Simulation summary

## Al₆BP₇ [R3m, #160], neutral P vacancy (site 4 of 7), cell size N_atoms = 56
DFT-LDA results
remark: doubtful: the moment doesn't fit the electron count, so bands are partly filled on this k-mesh
net spin moment of the cell: 0.556 μB
largest spin moment on one atom: 0.032 μB